Simulation summary

GaI5In2 [No. 8] was studied in r2SCAN+rVV10, where its magnitude of the Ga quadrupole coupling constant equals 6.54 MHz and its position of the highest-frequency peak in the gallium NQR spectrum equals 3.45 MHz.
AsCuO6Sb [No. 15] was studied in r2SCAN+U, where its magnitude of the Sb quadrupole coupling constant equals 124 MHz, its position of the highest-frequency peak in the antimony NQR spectrum equals 33.4 MHz, its Vzz at the As nucleus equals 5.64 ×10²¹ V/m², its electric field gradient asymmetry η at the arsenic nucleus equals 0.26, its magnitude of the As quadrupole coupling constant equals 42.4 MHz and its position of the highest-frequency peak in the arsenic NQR spectrum equals 21.4 MHz.